The recoil ejection of GeH2 from the surface of dimerized Si₀.₅Ge₀.₅(100) (2×1) precovered with one H per dimer atom and loaded with an additional 1.6 HCl per nm² (kick along the outward normal to the group GeH2 as a whole, which has 1 Ge-Ge and 1 Ge-Si bonds to the surface and whose Ge lies 1.82 Å below the highest atom, 1.22 nm² cell at 0 K, one trajectory after a recoil of 5.786 eV) was studied in r2SCAN molecular dynamics, where its perpendicular kinetic energy E⊥ of GeH₂ at 13.99 fs equals 4.97 eV, its perpendicular kinetic energy E⊥ of GeH₂ at 29.39 fs equals 3.43 eV, its perpendicular kinetic energy E⊥ of GeH₂ at 49.17 fs equals 1.85 eV, its perpendicular kinetic energy E⊥ of GeH₂ at 76.61 fs equals 0.79 eV, its perpendicular kinetic energy E⊥ of GeH₂ at 117.66 fs equals 0.44 eV and its perpendicular kinetic energy E⊥ of GeH₂ at 166.52 fs equals 0.34 eV.